Computed values

When a surface O atom (bonded to 3 Hf, and to Si of the adsorbate; 0.9 Å below the adsorbate-free surface's top heavy atom) beside intact adsorbed SiBr4 on hydroxylated monoclinic HfO2(-111) surface (2.3 terminal OH/nm², 2.3 bridging OH/nm²) (coverage 0.76 × 10¹⁴ cm⁻²) is calculated with PBEsol ΔSCF on r²SCAN+rVV10 geometries (remark: its lab check passed, but had no case like this; partly dissociated, with a bond stretched by over 18%; at best metastable, as a reacted form is lower), the O 1s BE (vs. E_vac of the adsorbate-free surface, one-point calibration to experiment) is 536.06 eV and the XPS chemical shift of O 1s from the substrate component is 0.71 eV.